First-principles data

According to DFT-HSE06, the Y–Cl complex (Y_Zr–Cl_O) in monoclinic ZrO₂ (P2₁/c) (charge -1, spin 1/2, on the O site with 3 Zr at a mean 2.09 Å, about C1 symmetry, nucleus: Zr with 6 O at 2.09 to 2.29 Å and 1 Cl at 2.46 Å, with the most spin) (remark: hardly checked against measurements for such a metal; much of the isotropic part may be the PAW potential's error; the isotropic part is numerically unsure by about 3 MHz; the orbital term is left out, and may be large; the isotropic part lacks core polarization) has a principal ⁹¹Zr hyperfine value (smallest in size) of 40.0 MHz, a principal ⁹¹Zr hyperfine value (middle in size) of 60.3 MHz and a principal ⁹¹Zr hyperfine value (largest in size) of 81.0 MHz.